Computed values

Task: estimate the r2SCAN result for Cu2CrS4 in Imma, no. 74.
Answer: dNN(Cu–S) 2.24 Å and dNN(Cr–S) 2.37 Å

Q: What does r²SCAN+rVV10 give for CsThSe2Cl in P21/m, no. 11?
A: The dNN(Th–Cl) is 2.69 Å, the dNN(Th–Se) is 2.85 Å and the dNN(Cs–Cl) is 3.41 Å.